DFT results

Q: What does r²SCAN+rVV10 give for TiO2:Sc,Sb (α-PbO2 type, 4 Sc_Ti + 4 Sb_Ti per 8 f.u.) (stress-free P2/c cell, most stable atomic arrangement found) (remark: not checked against measurements; the α-PbO2-type cell's phonons weren't tested)?
A: The mean bond distance around Sc is 2.104 Å, the Sc effective coordination number is 6, the mean bond distance around Sb is 1.990 Å and the Sb effective coordination number is 5.9.

Task: estimate the r²SCAN+rVV10 result for (La, Sc) co-doped Ruddlesden-Popper Sr2TiO4 (1 La on Sr sites and 1 Sc on Ti sites per 4 formula units) (lowest-energy config. found, stress σ = 0, s.g. P1) (remark: not checked against measurements).
Answer: mean bond distance around Sc 2.049 Å, minimum Sc bond distance d_min 2.017 Å, Sc effective coordination number 5.9, maximum Sc displacement from the ideal position 0.06 Å and maximum O displacement from the ideal position 0.29 Å